First-principles data

hydroxylated m-HfO2(-111) with 2.3 terminal OH, 2.3 bridging OH and 2.3 H2O per nm², surface O atom (bonded to 3 Hf, and to O of the adsorbate; 1.7 Å below the adsorbate-free surface's top heavy atom) beside adsorbed atomic O, coverage 0.76 per nm²
functional: r2SCAN+rVV10
shortest bond length O-Hf: 2.23 Å
longest bond length O-Hf: 2.28 Å
bond length O-O (to the adsorbate): 1.48 Å